First-principles data

Mg$_{5}$Rh$_{4}$Ga$_{2}$ (P$\bar{1}$, triclinic), neutral Ga monovacancy, 33-atom cell | DFT (PBEsol) | density of states within about 0.4 eV of the Fermi energy: 0.334 states/eV per atom
V$_{2}$W$_{4}$CN$_{5}$ (P3m1, trigonal), S atom occupying a N lattice site (site 5 of 5), 20% S | r2SCAN meta-GGA | density of states within about 0.4 eV of the Fermi energy: 0.347 states/eV per atom
Mg$_{3}$HfCo$_{8}$ (P3m1, trigonal) | r2SCAN meta-GGA | density of states within about 0.4 eV of the Fermi energy: 0.822 states/eV per atom | DOS spin polarization near E$_{F}$: -54.90 % | largest single-site spin moment (m$_{max}$): 1.859 Bohr magnetons
ordered La$_{4}$Ge$_{2.5}$Sn$_{0.5}$ (I$\bar{4}$, tetragonal), As atom occupying a Ge lattice site (site 1 of 2), 1 in 10 | r²SCAN+SOC | density of states within about 0.4 eV of the Fermi energy: 0.551 states/eV per atom
Fe5Ni3 (Cmmm) | r2SCAN meta-GGA (remark: doubtful: it relaxed to a cell whose proportions differ from the given one's by over 8%) | density of states within about 0.4 eV of the Fermi energy: 0.683 states/eV per atom | DOS spin polarization near E$_{F}$: -59.88 % | largest single-site spin moment (m$_{max}$): 2.965 Bohr magnetons
Ti$_{3}$C$_{2}$O (C2/m, monoclinic) | OFR2 | density of states within about 0.4 eV of the Fermi energy: 0.343 states/eV per atom
Mg$_{3}$IrZn$_{8}$ (P3m1, trigonal), neutral Zn-on-Mg antisite defect (next to 1 Ir, 3 Mg and 12 Zn), 36-atom cell | r2SCAN meta-GGA | density of states within about 0.4 eV of the Fermi energy: 0.259 states/eV per atom
WPd$_{3}$Cu$_{2}$ (P4/mmm, tetragonal), Co atom occupying a Cu lattice site, 1 in 8 | HSE06 hybrid DFT | density of states within about 0.4 eV of the Fermi energy: 0.383 states/eV per atom | DOS spin polarization near E$_{F}$: -0.82 % | net magnetic moment of the simulation cell (spin only): 3.029 Bohr magnetons | largest single-site spin moment (m$_{max}$): 2.625 Bohr magnetons
Y$_{2}$IrSi (C2, monoclinic), Au atom occupying an Ir lattice site, 1 in 7 | DFT (PBEsol) | density of states within about 0.4 eV of the Fermi energy: 0.737 states/eV per atom
Ti$_{8}$CO$_{4}$ (P$\bar{4}$m2, tetragonal), neutral interstitial Ti, 26-atom cell | HSE06 hybrid DFT | density of states within about 0.4 eV of the Fermi energy: 0.377 states/eV per atom
ScPtZn (Cmcm, orthorhombic), neutral interstitial Zn, 36-atom cell | DFT (PBEsol) | density of states within about 0.4 eV of the Fermi energy: 0.463 states/eV per atom
RuO2 (C2/m), F substituting for O (site 1 of 3), 1 in 24 | r²SCAN+rVV10 | density of states within about 0.4 eV of the Fermi energy: 0.599 states/eV per atom